Simulation summary

hybrid DFT (HSE06) run on GeSi3 (P-4m2, no. 115), Pb_Ge center, ordered phase of the alloy (remark: this method missed its lab check) finished: stable dopant charge state q (the only one) = 0.00 e
DFT (r2SCAN) run on Si vacancy with added 2 H near the interface of SiO2 on the polar faces of 4H-SiC, at a depth of 3.2 Å in 4H-SiC, measured from interface 1 between its Si face (0001) and SiO2 (remark: one site in one model; a broken-symmetry spin state; the same calculation in HSE06 missed its lab check) finished: 0/-1 CTL referenced to the 4H-SiC VBM = 1.01 eV
DFT (r2SCAN) run on Y interstitial in a-TaN, atom relaxed after insertion at the largest voids, unweighted mean over sites (remark: this method missed its lab check; a learned potential made the glass; single hops understate the barrier to diffusion) finished: lowest hopping barrier (single jump) = 2.88 eV, saddle-point solution energy of the lowest-barrier hop vs. bulk Y = 1.83 eV
DFT (r2SCAN) run on interstitial O in a-InGaZnO4 at a reduced density of 5.24 g/cm³, charge 0, as a peroxide ion, with O bonded to In at 2.15 Å, In at 2.43 Å, and O bonded to In at 2.15 Å, In at 2.23 Å (remark: a learned potential made the glass) finished: internuclear separation of the bonded O–O pair = 1.520 angstrom, highest harmonic LVM wavenumber of the defect in a rigid host = 842 cm-1, mean Bader charge on those oxygen atoms = -0.71 e